TcI2F2 (Immm, no. 71) / r2SCAN+rVV10 / distance to the next valence band of its spin 0.03 eV
CsAgOsBr6 (P312, no. 149) / r2SCAN+rVV10 / distance to the next valence band of its spin 0.28 eV
AgPd(CO3)2 (P-1, no. 2) / r2SCAN meta-GGA / distance to the next valence band of its spin 0.25 eV
Ag2AlTi2S6 (C2/m) / r2SCAN meta-GGA / distance to the next valence band of its spin 0.38 eV